Calculations on CH₃N(CH₂)CHCN(CH₂)CH₃ on Ni-terminated δ-Ni₂Si(100), axes b < a < c with rev-vdW-DF2 yield a minimum adsorbate–surface C–Ni distance of 1.91 Å, a length of the longest C-N bond within the adsorbed species of 1.47 Å and a C–C bond distance in the adsorbate of 1.44 Å. With rev-vdW-DF2, we obtain for CO adsorbed on Al/Ni-terminated NiAl(110) precovered with 4.3 CO per nm² (0.94 nm² cell) a minimum adsorbate–surface C–Ni distance of 1.76 Å and a C–O bond distance in the adsorbate of 1.16 Å. Calculations on Ni(111) with adsorbed CH₃NCH with rev-vdW-DF2 yield a minimum adsorbate–surface C–Ni distance of 1.86 Å, a minimum adsorbate–surface N–Ni distance of 1.92 Å, a C–H bond distance in the adsorbate of 1.10 Å and a length of the longest C-N bond within the adsorbed species of 1.47 Å. Calculations on the Mo(CO)₆/NiSi(010) adsorption system, bare substrate, Pnma axes with b < a and b < c (non-dissociative adsorption, θ = 0.89 nm⁻²) with vdW-DF2 (remark: the thin slab distorts; the surface is metastable, as it has a lower form; at best metastable, as a reacted form is lower in r2SCAN+rVV10; a bond of the surface opens) yield a shortest C-Ni bond length between adsorbate and surface of 1.93 Å.